DFT results

crystal	space group	theory	remark	volume [Å³/atom]
cubic cobalt gallate	Fd-3m	PBEsol	not the ground state	10.3